We ran r2SCAN+rVV10 with HSE06 band edges on La on Hg's site in MgHgSn2As4 in I-4 (remark: further charges may be stable) and found that its ε(+1/0) − E<sub>v</sub> is 0.45 eV and its E<sub>c</sub> − ε(+1/0) is 0.00 eV.

We ran r2SCAN+rVV10 on the (001) surface plane of Ag<sub>2</sub>HgSnTeSe<sub>3</sub> in #8 (half a plane of Ag termination above 2 Se and, on the other side, half a plane of Ag termination above Te) and found that its γ<sub>avg</sub> is 0.32 J/m^2 and its mean tensile surface stress τ (in-plane average) is 0.2 N/m.

When the (110) surface plane of Sc<sub>2</sub>Rh<sub>5</sub>AlB<sub>2</sub> in #127 (B termination above 2 Rh (out of ScRh<sub>2</sub>) and 2 Al and, on the other side, Sc (out of ScRh<sub>2</sub>) termination above 2 Rh) is calculated with DFT-r2SCAN, the γ<sub>avg</sub> is 2.52 J/m^2 and the mean tensile surface stress τ (in-plane average) is 1.9 N/m.

We ran DFT-HSE06 on a Dy<sub>Cd</sub> center in Cd<sub>2</sub>ZnO<sub>3</sub> in #44 (remark: further charges may be stable; 4f levels left out) and found that its ε(+1/0) − E<sub>v</sub> is 1.25 eV and its E<sub>c</sub> − ε(+1/0) is 0.01 eV.

We ran DFT-HSE06 on a Tl<sub>Pb</sub> center in lead fluoride sulfate in #15 and found that its ε(+1/−1) − E<sub>v</sub> is 1.20 eV and its E<sub>c</sub> − ε(+1/−1) is 3.85 eV.

We ran DFT-r2SCAN on stannite copper manganese tin selenide and found that its volume per atom is 23.7 Å^3/atom.

When N on O's site in Mg2GeO4 in Imma (site 8i at 0.22 0.25 0.0) is calculated with r2SCAN with HSE06 band edges (remark: further charges may be stable), the ε(0/−1) − E<sub>v</sub> is 2.66 eV and the E<sub>c</sub> − ε(0/−1) is 2.27 eV.

When a V<sub>O</sub> center in lithium scandate in #141 (in the growth environment that most promotes this defect) is calculated with r2SCAN with HSE06 band edges (remark: further charges may be stable), the formation energy at the VBM for charge state +2 is -6.84 eV, the formation energy at the VBM for charge state +1 is -3.60 eV and the formation energy at the VBM for charge state 0 is 0.68 eV.